Crystal  Case  Method  Remark  O 1s binding energy shift in the initial-state approximation, relative to the O mean in the pristine film [eV]  Initial-state oxygen 1s core-electron binding energy minus that of the same atom without the defect [eV]
InGaZnO4 in a low-density amorphous state at 5.53 g/cm³  O atom (bonded to 2 In and 2 Zn; 2.51 Å from the defect) at an O vacancy holding two H (charge +2; as one H on metal and a hydroxyl; the missing O was bonded to 2 In and 2 Zn; nearest metals In at 1.9 Å, In at 2.1 Å, Zn at 2.4 Å, Zn at 3.1 Å and Ga at 3.6 Å)  r²SCAN  not checked against measurements; a learned potential made the glass; without the cell's charged background, about 0.2 eV higher per unit of positive charge; with the core hole its sign may differ  0.38  0.48